Calculated properties

AlRuBi2O6 (R-3) / revTPSS / N(E) within ~0.2 eV of EF 0.421 states/eV per atom / spin polarisation near the Fermi level -95.49 % / highest spin moment of any atom 0.721 Bohr magnetons
Al2VHfN2 (Amm2) / optB86b-vdW / N(E) within ~0.2 eV of EF 0.576 states/eV per atom
In4NAs2Sb (R3m) / HSE06 / N(E) within ~0.2 eV of EF 0.089 states/eV per atom
CdMnS2 (P-4m2), fixed MnCoS2 cell / r²SCAN / N(E) within ~0.2 eV of EF 0.148 states/eV per atom / spin polarisation near the Fermi level -25.47 % / highest spin moment of any atom 4.070 Bohr magnetons
Ti2TaSe6 (C2/m), ε_biax = -1.2% in the (001) plane / HSE06+D3(BJ) / N(E) within ~0.2 eV of EF 0.284 states/eV per atom / E_strained − E_unstrained 1.797 meV/atom / mean biaxial stress (tension positive) -1.157 GPa
CaGe2P2 (R-3m), -0.8% biaxial strain in the (0001) plane / HSE06 / N(E) within ~0.2 eV of EF 0.055 states/eV per atom
CaO4 (P2/m) / r²SCAN-L / N(E) within ~0.2 eV of EF 0.947 states/eV per atom
TiW2Al6 (C222), at 12 GPa / HSE06 / N(E) within ~0.2 eV of EF 0.482 states/eV per atom
Pt (R-3m), (0001) in-plane biaxial strain of +2%, no out-of-plane cell relaxation / PBEsol / N(E) within ~0.2 eV of EF 1.999 states/eV per atom / Fermi-surface average of vF 3.171 10⁵ m/s / E_strained − E_unstrained 23.40 meV/atom / mean biaxial stress (tension positive) 11.28 GPa
Al2PtHf6 (P-62m), -0.8% [1-100] uniaxial strain / LDA / N(E) within ~0.2 eV of EF 0.910 states/eV per atom
Pd3Pt2Si4 (P3m1) / PBEsol / N(E) within ~0.2 eV of EF 0.400 states/eV per atom
Tl2Pd3SeS (R3m) / PBEsol / N(E) within ~0.2 eV of EF 0.541 states/eV per atom / G_VRH 19.00 GPa / polycrystalline Young's modulus (Hill) 52.17 GPa / elastic modulus C11 97.13 GPa / elastic modulus C12 65.39 GPa / elastic modulus C13 46.73 GPa
PbCuLa (P63mc), ε_biax = +1.5% in the (10-10) plane / PBEsol / N(E) within ~0.2 eV of EF 0.208 states/eV per atom / E_strained − E_unstrained 3.873 meV/atom / mean biaxial stress (tension positive) 1.638 GPa
ZnIr2Sc4 (R-3m) / BEEF-vdW / N(E) within ~0.2 eV of EF 0.746 states/eV per atom
delta-WN (P-6m2), +3% [0001] uniaxial strain / TPSS / N(E) within ~0.2 eV of EF 0.538 states/eV per atom / Fermi-surface average of vF 6.999 10⁵ m/s
Bi2VZr3Ta3 (P-62m) / AM05 / N(E) within ~0.2 eV of EF 0.950 states/eV per atom
TiTa3C2Ge2 (P3m1) / r²SCAN / N(E) within ~0.2 eV of EF 0.424 states/eV per atom / G_VRH 94.45 GPa / polycrystalline Young's modulus (Hill) 245.7 GPa / elastic modulus C11 279.4 GPa / elastic modulus C12 158.6 GPa / elastic modulus C13 164.9 GPa
Ag3Pd4Ta2 (C2/m) / PBEsol / N(E) within ~0.2 eV of EF 0.327 states/eV per atom
In2B3N4As (Imm2), +4.5% biaxial strain in the (001) plane / N12 (remark: doubtful: the k-mesh, or the interpolation on it, may be too coarse) / N(E) within ~0.2 eV of EF 0.231 states/eV per atom
SbGaSe2Te (R3m), pressure: 8 GPa / rev-vdW-DF2 (remark: doubtful: the average over energy may be far from the value at the Fermi level itself, and can even change the other way) / N(E) within ~0.2 eV of EF 0.305 states/eV per atom
Sn6ScY (P4/mmm) / LDA / N(E) within ~0.2 eV of EF 0.592 states/eV per atom
Sn2IrRhBa (I-4m2) / LDA / N(E) within ~0.2 eV of EF 0.450 states/eV per atom
GeSe (P63/mmc) / LDA / N(E) within ~0.2 eV of EF 0.189 states/eV per atom / Fermi-surface average of vF 7.064 10⁵ m/s / energy relative to the Pmma phase -56.87 meV/atom
Ni2PdPtFe4 (Cmmm) / HSE03 / N(E) within ~0.2 eV of EF 0.474 states/eV per atom / spin polarisation near the Fermi level -57.72 % / highest spin moment of any atom 3.305 Bohr magnetons